DFT results

Task: estimate the harmonic transition-state theory on rev-vdW-DF2 result for the reaction MoCp2* → Mo(Cp)* + (Cp)* on Mo(111) (remark: this method missed its lab check on barriers).
Answer: log10 of the forward rate constant in s⁻¹ at 200 °C 8.2, log10 of the forward rate constant in s⁻¹ at 300 °C 9.1, log10 of the forward rate constant in s⁻¹ at 400 °C 9.7 and log10 of the reverse rate constant in s⁻¹ at 300 °C, per site at unit coverages 3.3

Task: estimate the harmonic transition-state theory on RPBE//rev-vdW-DF2 result for the reaction Ru(C6H6)* + O* → Ru* + cyclo[CH(O)CHCHCHCHCH]* on Ru(0001) (remark: the saddle is only one stage's, and another may be higher; the barrier may be too low, as DFT didn't follow the whole path; DFT didn't follow the whole path).
Answer: common logarithm of the rate constant of the forward reaction in s⁻¹ per site, at 200 °C and unit coverages -20.6, common logarithm of the rate constant of the forward reaction in s⁻¹ per site, at 300 °C and unit coverages -15.1, common logarithm of the rate constant of the forward reaction in s⁻¹ per site, at 400 °C and unit coverages -11.2 and log10 of the reverse rate constant in s⁻¹ at 300 °C, per site at unit coverages -0.1